Relaxed structures from a DFT study of the reaction TaCl5 → TaCl4* + Cl* (dissociative adsorption) on bare monoclinic HfO2(-111)

They can include metastable forms, forms that only their symmetry keeps from distorting, and reference structures, such as a clean host or a free molecule. Many lattices were held, and may come from another functional. Learned potentials proposed many of the starting structures, and made any amorphous part.

A slab (5 Cl, 36 Hf, 72 O and 1 Ta atoms), relaxed in r2SCAN+rVV10 with the first 36 atoms held:
114
Lattice="11.8704 0 0 -4.9449 11.0328 0 0 0 25" pbc="T T F"
O 7.924 3.174 6
O 2.319 6.852 6
O -3.286 10.529 6
O 10.59 0.416 6.448
O 4.985 4.093 6.448
O -0.62 7.771 6.448
O 4.385 0.5 6.553
O -1.22 4.177 6.553
O 5.045 7.855 6.553
O 8.164 0.628 6.949
Hf 9.442 2.306 6.904
O 2.559 4.306 6.949
Hf 3.837 5.984 6.904
O -3.046 7.983 6.949
Hf -1.768 9.662 6.904
O 1.771 1.988 7.136
O 8.036 5.665 7.136
O 2.431 9.343 7.136
Hf 3.79 2.556 7.16
Hf -1.815 6.234 7.16
Hf 4.451 9.911 7.16
Hf 6.25 0.095 7.445
Hf 0.579 0.316 7.425
Hf 0.645 3.773 7.445
Hf 6.844 3.994 7.425
Hf 6.91 7.45 7.445
Hf 1.239 7.671 7.425
O 5.826 2.098 7.943
O 0.221 5.776 7.943
O 6.486 9.454 7.943
O -0.571 2.208 8.154
O 5.695 5.886 8.154
O 0.09 9.564 8.154
O 8.513 3.06 8.492
O 2.908 6.738 8.492
O -2.697 10.416 8.492
O 3.735 2.887 9.126
O -1.872 6.579 9.133
O 4.399 10.254 9.12
O 6.627 0.182 9.496
O 1.035 3.869 9.498
O 7.298 7.53 9.505
O 0.223 0.261 9.732
O 6.5 3.952 9.724
O 0.885 7.617 9.727
Hf 5.492 2.024 10.028
Hf -0.126 5.707 10.027
Hf 6.153 9.381 10.046
O 4.214 0.425 10.232
O -1.394 4.109 10.169
O 4.886 7.771 10.197
Hf -0.268 2.252 10.274
Hf 5.986 5.922 10.288
Hf 0.343 9.608 10.266
Hf 8.536 3.542 10.5
Hf 2.951 7.182 10.465
Hf -2.698 10.871 10.504
O 9.666 1.685 10.594
O 4.034 5.354 10.56
O -1.575 9.023 10.554
Hf 8.387 0.122 10.713
Hf 2.76 3.751 10.742
Hf -2.854 7.448 10.77
O 1.78 1.825 11.034
O 2.409 9.187 10.986
O 8.029 5.523 11.058
O 7.228 1.939 11.263
O 1.636 5.619 11.291
O -3.985 9.271 11.295
O 4.528 2.927 11.6
O -1.109 6.544 11.63
O 5.105 10.19 11.611
O -0.186 2.852 12.239
O 5.995 6.322 12.33
O 0.387 10.004 12.337
O 8.793 3.58 12.617
O 3.282 7.327 12.632
O -2.327 10.896 12.632
O 8.016 0.007 12.783
O 2.428 3.681 12.82
O -3.207 7.365 12.872
Hf 2.098 9.067 13.06
O 0.176 0.149 13.219
Hf 1.414 1.797 13.347
Hf 7.72 5.415 13.32
Hf 2.05 5.691 13.345
Hf 7.599 1.977 13.378
O 0.918 7.489 13.534
Hf -3.61 9.361 13.46
O 5.639 1.343 13.646
Hf 4.492 3.202 13.565
Hf -1.098 6.881 13.589
Hf 5.188 10.687 13.573
O 6.502 3.733 13.702
Hf -1.166 3.496 13.833
O 0.174 5.168 13.899
O 6.275 8.853 13.86
Hf -0.695 10.835 13.869
O 9.599 1.628 14.02
Hf 5.138 7.055 13.981
O -1.507 8.847 14.037
O 3.95 5.219 14.125
O 3.297 1.719 14.272
O -2.297 5.33 14.291
O 3.731 9.26 14.384
O 0.307 2.558 14.753
O 6.67 6.239 14.804
O 1.269 9.874 14.949
Cl -3.074 10.536 15.638
Ta 2.798 9.844 16.027
Cl 7.409 1.252 16.067
Cl 3.201 7.365 16.237
Cl 5.099 10.544 16.443
Cl 2.023 9.631 18.171
